Simulation summary

AlBP2 (C2/m), at a pressure of 4 GPa by rev-vdW-DF2 => density of electronic states g(E) within roughly 0.2 eV on either side of the Fermi level 0.242 states/eV per atom
Fe2CoPd (Cmmm) by DFT (LDA) => density of electronic states g(E) within roughly 0.2 eV on either side of the Fermi level 0.836 states/eV per atom, spin polarization P close to the Fermi level -43.19 %, largest atomic spin magnetic moment 2.680 μB
TlLi2CuS2 (P-6m2) by DFT-PBEsol => density of electronic states g(E) within roughly 0.2 eV on either side of the Fermi level 0.148 states/eV per atom
NdZn2Si2 (I4/mmm), at 8 GPa by DFT-r2SCAN => density of electronic states g(E) within roughly 0.2 eV on either side of the Fermi level 0.725 states/eV per atom, spin polarization P close to the Fermi level 48.84 %, largest atomic spin magnetic moment 2.916 μB
MgCoPCl (I-4m2) by WC (remark: not the ground state; doubtful) => density of electronic states g(E) within roughly 0.2 eV on either side of the Fermi level 0.521 states/eV per atom, spin polarization P close to the Fermi level -22.25 %
BaCaRuO4 (I4mm), -3% isotropic strain within the (001) plane by AM05 => density of electronic states g(E) within roughly 0.2 eV on either side of the Fermi level 0.416 states/eV per atom
BiTiO3 (R3m), at a pressure of 2.5 GPa by DFT-PBE => density of electronic states g(E) within roughly 0.2 eV on either side of the Fermi level 0.563 states/eV per atom
NaS2 (P-3m1) by r2SCAN+rVV10 => density of electronic states g(E) within roughly 0.2 eV on either side of the Fermi level 0.777 states/eV per atom, average Fermi velocity 3.627 10⁵ m/s
fcc Mo by DFT-PBE => density of electronic states g(E) within roughly 0.2 eV on either side of the Fermi level 1.296 states/eV per atom, average Fermi velocity 5.324 10⁵ m/s
NbWGeSi3 (Amm2), +3.6% isotropic strain within the (100) plane by rSCAN => density of electronic states g(E) within roughly 0.2 eV on either side of the Fermi level 0.267 states/eV per atom
K2FeCoSe4 (C2), -1.2% isotropic strain within the (001) plane by DFT-PBEsol => density of electronic states g(E) within roughly 0.2 eV on either side of the Fermi level 0.482 states/eV per atom, spin polarization P close to the Fermi level 86.20 %, largest atomic spin magnetic moment 2.700 μB
PtAu4 (Immm) by DFT-PBEsol => density of electronic states g(E) within roughly 0.2 eV on either side of the Fermi level 0.362 states/eV per atom
Al5Co2MnPtNi (Pm), using the Fe5Co2MnPtNi cell parameters by DFT-PBE => density of electronic states g(E) within roughly 0.2 eV on either side of the Fermi level 0.370 states/eV per atom, spin polarization P close to the Fermi level -9.48 %, largest atomic spin magnetic moment 1.340 μB
TaWRu3Co3 (P4mm), -1.5% isotropic strain within the (001) plane by optB88-vdW => density of electronic states g(E) within roughly 0.2 eV on either side of the Fermi level 0.825 states/eV per atom, energy relative to the unstrained structure 7.128 meV per atom, mean in-plane stress σ∥ (positive = tensile) -6.448 GPa
TiSnSe4, sheet by WC (remark: doubtful) => density of electronic states g(E) within roughly 0.2 eV on either side of the Fermi level 0.236 states/eV per atom
CrMnSe2 (P-3m1), at a pressure of 10 GPa by DFT-PBE (remark: not the ground state) => density of electronic states g(E) within roughly 0.2 eV on either side of the Fermi level 0.503 states/eV per atom, spin polarization P close to the Fermi level -40.04 %, largest atomic spin magnetic moment 3.643 μB
AsGaAlSb3 (Imm2) by DFT-PBEsol => density of electronic states g(E) within roughly 0.2 eV on either side of the Fermi level 0.251 states/eV per atom
WV3Si2Ge2 (Pm) by rSCAN => density of electronic states g(E) within roughly 0.2 eV on either side of the Fermi level 0.587 states/eV per atom
HfTiSi2 (Pmc21), -1.5% isotropic strain within the (001) plane by DFT-PBE => density of electronic states g(E) within roughly 0.2 eV on either side of the Fermi level 0.287 states/eV per atom, energy relative to the unstrained structure 6.524 meV per atom, mean in-plane stress σ∥ (positive = tensile) -4.223 GPa
ZrCuPb (P63/mmc), +1.2% biaxial strain in the (0001) plane by PW91 => density of electronic states g(E) within roughly 0.2 eV on either side of the Fermi level 0.416 states/eV per atom, energy relative to the unstrained structure 3.304 meV per atom, mean in-plane stress σ∥ (positive = tensile) 1.925 GPa
AgGaC (F-43m) by DFT-r2SCAN => density of electronic states g(E) within roughly 0.2 eV on either side of the Fermi level 0.168 states/eV per atom, average Fermi velocity 6.624 10⁵ m/s
PdPt2 (P-3m1), using the PdNi2 cell parameters by DFT-PBE => density of electronic states g(E) within roughly 0.2 eV on either side of the Fermi level 1.228 states/eV per atom, average Fermi velocity 4.830 10⁵ m/s
Ta2PdS6, free-standing 2D crystal, under an in-plane biaxial strain of +3.2% by DFT (LDA) => density of electronic states g(E) within roughly 0.2 eV on either side of the Fermi level 0.132 states/eV per atom, energy relative to the unstrained structure 22.76 meV per atom, avg. in-plane σ2D (tension > 0) 3.447 N/m
RuCo2 (P-3m1) by AM05 => density of electronic states g(E) within roughly 0.2 eV on either side of the Fermi level 1.495 states/eV per atom, average Fermi velocity 3.113 10⁵ m/s, spin polarization P close to the Fermi level -26.72 %, largest atomic spin magnetic moment 1.499 μB
SbGaSe2Te (Cm), -1.5% isotropic strain within the (100) plane by vdW-DF-cx => density of electronic states g(E) within roughly 0.2 eV on either side of the Fermi level 0.326 states/eV per atom
AgCu5Sn2 (Pm), -1% isotropic strain within the (010) plane by DFT-PBEsol (remark: doubtful) => density of electronic states g(E) within roughly 0.2 eV on either side of the Fermi level 0.272 states/eV per atom
TaWC2 (Pmm2), +2% biaxial strain in the (001) plane by DFT-r2SCAN => density of electronic states g(E) within roughly 0.2 eV on either side of the Fermi level 0.613 states/eV per atom, average Fermi velocity 3.753 10⁵ m/s, energy relative to the unstrained structure 19.53 meV per atom, mean in-plane stress σ∥ (positive = tensile) 14.06 GPa
Mo2CoS4 (C2/m), +1.5% isotropic strain within the (001) plane by GFN1-xTB (tight binding) => density of electronic states g(E) within roughly 0.2 eV on either side of the Fermi level 0.827 states/eV per atom, energy relative to the unstrained structure 3.718 meV per atom, mean in-plane stress σ∥ (positive = tensile) 1.913 GPa
orthorhombic IrSi, +4.5% shear, axes [100] and [010] by DFT-PBE => density of electronic states g(E) within roughly 0.2 eV on either side of the Fermi level 0.398 states/eV per atom, energy relative to the unstrained structure 8.513 meV per atom, tangential stress 4.122 GPa
Si5C3 (Pm), -1% [100] uniaxial strain by AM05 => density of electronic states g(E) within roughly 0.2 eV on either side of the Fermi level 0.133 states/eV per atom
Ge2S3Se (P3m1), using the Pt2S3Se cell parameters by vdW-DF-C09 => density of electronic states g(E) within roughly 0.2 eV on either side of the Fermi level 0.196 states/eV per atom
InGa2Bi3 (P3m1), at a pressure of 1.5 GPa by LAK => density of electronic states g(E) within roughly 0.2 eV on either side of the Fermi level 0.065 states/eV per atom